| compound | case | functional | remark | ¹⁷O quadrupole coupling constant (C_Q) [MHz] |
|---|---|---|---|---|
| low-density amorphous InGaZnO4 (5.53 g/cm³) | O atom (bonded to 2 In and 2 Zn; 3.48 Å from the defect) at interstitial H (charge -1; as H on metal; nearest metals In at 1.8 Å, In at 2.0 Å, In at 3.3 Å, Zn at 3.4 Å and Ga at 3.4 Å) | LAK on r2SCAN geometries | such values missed their lab check; a learned potential made the glass; usually not the lowest form at this charge | 3.21 |